Crystal & Space group & System & Functional & Remark & Principal ⁶⁹Ga hyperfine value (smallest in size) [MHz] & Principal ⁶⁹Ga hyperfine value (middle in size) [MHz] & Principal ⁶⁹Ga hyperfine value (largest in size) [MHz] \\
\hline
β-Ga2O3 & C2/m & Mo on Ga's site, charge +1, spin 1, on the Ga site with 6 O at a mean 2.00 Å, about C1 symmetry, nucleus: Ga with 4 O at 1.82 to 1.87 Å, 3.36 Å from the atom with the most spin & HSE06 hybrid DFT & the isotropic part lacks core polarization & 32.9 & 33.2 & 38.2 \\